compound, symmetry, system, functional, remark, result
HgBiAs, R3m, -, OFR2, doubtful: it includes the strain energy of another functional's geometry, heat of formation 0.07 eV atom⁻¹
Ba₃STeSe, P2/m, 1:1 superlattice, PET-OMAD-S (machine-learned potential), -, K0 37 GPa
W₃Ge, Pm3̄n, -, PET-MAD-S 1.6 (machine-learned potential), -, heat of formation 0.15 eV atom⁻¹
TaSi₂, I4/mmm, -, DFT-r2SCAN, -, density of states N(E) averaged over approximately EF ± 0.4 eV 0.263 states/eV per atom
Hf₄RuRh₃, Amm2, -, DFT-PBEsol, -, calculated VBM–CBM gap 0.00 eV
Ce₂CuAgO₂S₂, P4̄m2, 1:1 superlattice, DFT-PBEsol, -, cell volume per atom 16.2 Å^3/atom
YLuNi4Sb2, P-6m2, 1 + 1 superlattice, AM05, -, density of states N(E) averaged over approximately EF ± 0.4 eV 0.628 states/eV per atom
Mg₂SnSiN₄, Cm, 1:1 superlattice, AK13, -, conduction-band effective mass 0.34 m₀